DFT results

1. BaCoO$_{8}$S$_{2}$ [C2/m]: PET-OMat-S (machine-learned potential) cell volume per atom 15 Å^3/atom
2. GeO$_{8}$SiSn$_{2}$ [Cmmm]: PBEsol cell volume per atom 10 Å^3/atom
3. AlCuMo$_{3}$Nb$_{3}$ [R3]: LDA cell volume per atom 15 Å^3/atom
4. Ge3P4 [P31c]: N12 cell volume per atom 21 Å^3/atom
5. Na2HgSnCl6 [R3]: r²SCAN+SOC cell volume per atom 27 Å^3/atom
6. pyrochlore Lu$_{2}$O$_{7}$V$_{2}$ [Fd-3m], +2.4% [110] uniaxial strain: r²SCAN+D3(BJ) cell volume per atom 11 Å^3/atom
7. AgPd$_{2}$Pt [P4/mmm]: r2SCAN cell volume per atom 15 Å^3/atom
8. InLiPtZr [F-43m], +2% (001) biaxial strain: AM05 cell volume per atom 17 Å^3/atom